Calculated properties

- the reaction HF* → F* + H* on Al-terminated θ-CuAl2(001) precovered with 10.9 F per nm², 1.46 nm² cell: optB88-vdW//rev-vdW-DF2 (remark: the same calculation in rev-vdW-DF2 missed its lab check on clean surfaces' barriers; the surface itself rearranges; the layer has a lower arrangement that the search missed; the barrier may be too high, as the path starts above the reactants' lowest state; counts from the reactant's rearranged layer; the top may be too high, as its layer is in a higher form than the reactant's; the search may have missed a lower arrangement of the layer; may include a further rebuilding of the surface; the saddle is mainly another motion than the bond's breaking) reverse activation barrier from the separately adsorbed products 2.79 eV
- InF3(01-12) slab, ligand transfer F* + SiHCl(CH3)2 → Cl* + SiHF(CH3)2, which hands Cl to a top In atom (originally bonded to 6 F), 1.17 nm² surface cell: transition-state theory on RPBE//r²SCAN+rVV10 (remark: r2SCAN+rVV10 missed its lab check on barriers) lg(r/s⁻¹) per free surface site at 150 °C, starting from the gas at a pressure of 1 Torr -6.3, lg(r/s⁻¹) per free surface site at 250 °C, starting from the gas at a pressure of 1 Torr -4.8, lg(r/s⁻¹) per free surface site at 350 °C, starting from the gas at a pressure of 1 Torr -3.8
- layer of adsorbed NO on Si/Ti-terminated C54-phase TiSi2(131) (lattice parameters a < b < c), surface cell area 1.11 nm²: RPBE//rev-vdW-DF2 (remark: not checked against measurements) average adsorption energy per adsorbate at a coverage of 0.9 nm⁻² (negative if bound) -2.93 eV, average adsorption energy per adsorbate at a coverage of 3.6 nm⁻² (negative if bound) -2.52 eV, average adsorption energy per adsorbate at a coverage of 5.4 nm⁻² (negative if bound) -2.15 eV, average adsorption energy per adsorbate at a coverage of 10.9 nm⁻² (negative if bound) -1.42 eV
- bare Cu(111), reaction SiH3(NSi2H6) → SiH2(NSi2H6)* + H*, 0.88 nm² cell: RPBE//r²SCAN+rVV10 (remark: not checked against measurements) annealed-surface reaction energy, separated reactants to adsorbed products 0.62 eV
- isolated neutral Br–Ir atom pair, lowest-lying state found, unrestricted orbitals: scalar-relativistic r²SCAN net number of unpaired spins at a separation of 0.35 Å 0.00, net number of unpaired spins at a separation of 0.4 Å 0.00, net number of unpaired spins at a separation of 0.45 Å 0.00, net number of unpaired spins at a separation of 0.5 Å 0.00, net number of unpaired spins at a separation of 0.6 Å 0.00, net number of unpaired spins at a separation of 0.7 Å 0.00
- monoclinic HfO2 in P21/c, C on O's site, on the O site with 3 Hf neighbours at a mean 2.08 Å, net spin 1 μB at charge +1 and 0 μB at charge 0, in a metastable form at charge 0: DFT-HSE06 (remark: it has rearranged away from the named sites; one charge is never the lowest (negative U); the carrier changes its orbital on the way; such barriers missed their lab check, and real ones can be far lower) classical barrier for electron capture at charge state +1 (configuration-coordinate diagram) 0.46 eV, activation barrier for capture of an electron at charge +1, Marcus model 0.14 eV
- 4H-carborundum, O–O defect pair (O_C–O_C), 4H polytype, charge +1, spin 1/2, on the hexagonal site of C and the hexagonal site of C, about C1 symmetry, nucleus: Si with 3 C at 1.86 to 1.93 Å and 1 Si at 2.36 Å, 3.25 Å from the atom with the most spin: PBEsol on HSE06 geometries (remark: this charge is never the stable one; the isotropic part lacks core polarization) A_iso(²⁹Si) 14.5 MHz, b(²⁹Si) (A∥ = a + 2b) 1.73 MHz
- gas-phase oxidative addition Pt(acac)2 + H2 → PtH2(acac)2, acac: acetylacetonate: ωB97X-D3(BJ) Hirshfeld partial charge on the Pt atom of the first reactant 0.34 e, interatomic distance of the second reactant's H–H bond involved in the reaction 0.76 angstrom, Mayer bond order (MBO) of the second reactant's reacting H–H bond 1.00
- interstitial O2 molecule in 5:1:3 amorphous In-Ga-Zn oxide (ratio In:Ga:Zn), at a site beside a void where it rests at charge 0 as a triplet O2 molecule, with O bonded to Zn at 2.47 Å, In at 2.64 Å, and O bonded to Zn at 2.40 Å, Fermi level at the conduction band minimum, against O2 gas: DFT-r2SCAN (remark: a learned potential made the glass; not checked against measurements, and a related check on crystals missed; without dispersion; one site in one model; in a larger cell the conduction band may take its electrons) formation energy in charge state -2 0.34 eV
- SrTiO3 in its perovskite form, film orientation: (001), biaxial strain: -0.5%, space group: Cm, No. 8: DFT-PBEsol (remark: not checked against measurements; its symmetry isn't settled) calculated E_gap 2.04 eV
- N on O's site in amorphous In-Ga-Zn oxide (In:Ga:Zn = 4:2:3), at an O site originally bonded to Ga at 1.89 Å, Ga at 1.92 Å, In at 2.29 Å, In at 2.30 Å, Fermi level at the conduction band minimum, against ½N2 and ½O2: DFT-HSE06 (remark: a learned potential made the glass; not checked against measurements, and a related check on crystals missed; a single hole may be bound too weakly; one site in one model) formation energy in charge state 0 4.47 eV
- bulk rock-salt ZrN, equilibrium lattice at zero stress: r²SCAN+rVV10 (remark: not checked against measurements) lattice constant a 4.577 Å
- the aqueous equilibrium [As(OH)3] + C2H5NO2 ⇌ [As(C2H4NO2)(OH)2] + H2O, ligand, in any protonation state: glycinate: ωB97M-V/SMD//B3LYP-D4 with 12 explicit outer waters (remark: not checked against measurements, and ωB97M-V/SMD's mean absolute error on binding constants is 1.8 log units; a structure keeps a stray imaginary mode) log K_eq at 25 °C -5.5, standard reaction Gibbs energy at 25 °C 31.1 kJ mol⁻¹
- clean Ru(0001) surface after uptake of 5.3 N atoms/nm², reaction 1/2 N2(g) → N(surface), 0.76 nm² surface cell: rev-vdW-DF2//r²SCAN+rVV10 (remark: r2SCAN+rVV10 missed its lab check) mean reaction energy between zero coverage and this coverage -0.93 eV, mean reaction energy between 4.0 nm⁻² and this coverage -0.41 eV
- (101)-oriented α-cristobalite SiO2 with surface concentrations of 2.4 × 10¹⁴ OSi(CH3)3/cm² and 2.4 × 10¹⁴ OH/cm², O atom (in a molecule with no bond to the surface; bonded to C; accepting 2 H bonds from O) of intact adsorbed acetylacetone (enol), surface coverage 0.61 nm⁻²: HSE06 ΔSCF on r²SCAN+rVV10 geometries (remark: its lab check passed, but had no case like this; one of several forms of this termination; at best metastable, as a reacted form is lower) O 1s binding energy (referenced to the vacuum level of the adsorbate-free surface, calibrated to one measured line) 536.87 eV, oxygen 1s core-electron binding energy shift (ΔCEBE) from the same level in the substrate -0.35 eV
- amorphous phase of In-Ga-Zn-O with 2:1:1 cation stoichiometry, O atom (bonded to 3 Ga; 2.00 Å from the defect) at interstitial H (charge +1; as a hydroxyl; nearest metals In at 2.6 Å, Ga at 2.6 Å, In at 2.7 Å, Ga at 2.8 Å and In at 2.8 Å): LAK on r²SCAN geometries (remark: such values missed their lab check; a learned potential made the glass; the sign means little, as η is near 1) ¹⁷O quadrupole coupling constant (C_Q) 3.82 MHz
- Si-Co-Si trilayer termination of clean CoSi2(111), etch step HF(g) → F (on 1 Si) + H (on 1 Co and 1 Si) (HF breaking its H-F bond), 1.10 nm² surface cell: RPBE//r²SCAN+rVV10 (remark: not checked against measurements) activation barrier relative to the adsorbed state 0.54 eV, transition-state energy vs. reactants at infinite separation 0.45 eV, energy barrier for the back reaction 1.64 eV
- second transition state in the aqueous cleavage of the Si-O bond of SiH(OH)2-OSiH3 (a cluster model of hydrogen silsesquioxane) by water (helped by H3PO4), 3 further explicit waters, etchant at 1 mol/L, associative path; at this point: H transfer: B3LYP-D4/C-PCM r(Si–O_leaving) 1.791 angstrom, magnitude of the imaginary vibrational frequency 630 cm-1
- the reaction NH3* → NH2* + H* on Rh(111) precovered with 6.0 N per nm², 1.01 nm² cell: rev-vdW-DF2 (remark: this method missed its lab check on clean surfaces' barriers; the layer has a lower arrangement that the search missed) activation energy from the adsorbed reactant 1.80 eV, E_TS − E(gas-phase reactant) 0.40 eV, transition-state energy relative to that on the clean surface, both referenced to the gas phase 0.17 eV
- ferroelectric orthorhombic (Pca2_1) HfO2 with 3.12% uncompensated oxygen vacancies (per O site), (111)-oriented layer strained +2% along both in-plane axes, Hf32O62 cell: DFT (LDA) (remark: not checked against measurements) ⟨ε^S⟩, static relative permittivity 23.3, static relative permittivity ε_r along the film normal at constant strain 21.8, tr(ε_∞)/3 5.59, clamped static relative permittivity along a (long axis) 20.7, b-axis static k value at fixed strain 25.9, clamped static relative permittivity along the polar axis c 23.5
- amorphous phase of In-Ga-Zn-O with 2:1:3 cation stoichiometry, O atom (bonded to 1 In and 3 Zn; 2.68 Å from the defect) at interstitial H (charge -1; as a hydroxyl; nearest metals Zn at 2.4 Å, Zn at 2.6 Å, In at 2.7 Å, In at 2.7 Å and Zn at 2.8 Å): DFT-r2SCAN (remark: such values missed their lab check; a learned potential made the glass; it may ionize in a larger cell; metals trap two of the electrons, and in HSE06 such forms are almost never as stable as charge +1; includes a lasting rearrangement of the glass) ¹⁷O quadrupole coupling constant (C_Q) 3.17 MHz, electric field gradient asymmetry parameter 0.73
- gas-phase reaction SiCl2(CO) → SiCl2 + CO: PBE0-D3(BJ) (remark: not checked against measurements) ΔH_diss(298 K) of the bond 17.6 kJ mol⁻¹, entropy of reaction at 298 K and 1 bar 130 J/(mol K)
- isolated neutral Ge–Pd atom pair, in the lowest electronic state located: scalar-relativistic r²SCAN highest occupied one-electron energy level at an internuclear separation of 0.3 Å -3.04 eV, highest occupied one-electron energy level at an internuclear separation of 0.35 Å -5.80 eV, highest occupied one-electron energy level at an internuclear separation of 0.4 Å -6.50 eV, highest occupied one-electron energy level at an internuclear separation of 0.45 Å -6.07 eV, highest occupied one-electron energy level at an internuclear separation of 0.5 Å -5.30 eV, highest occupied one-electron energy level at an internuclear separation of 0.6 Å -4.73 eV
- fluorinated β-Ga2O3(010), θ(F) = 11.6 nm⁻², ligand transfer F* + TiCl4 → Cl* + TiFCl3, which hands Cl to a top Ga atom (originally bonded to 3 F and 2 O), 1.37 nm² surface cell: HSE06-D3(BJ)//r²SCAN+rVV10 (remark: r2SCAN+rVV10 missed its lab check on barriers; a higher saddle may lie on the way; a lower path may exist; the saddle may be that of another motion; the surface is metastable, as it has a lower form) activation barrier relative to the adsorbed state 0.41 eV, transition-state energy vs. reactants at infinite separation -1.06 eV, reverse barrier from the adsorbed products 0.83 eV, maximum energy climb along the path through desorption, from any state to a later one 1.22 eV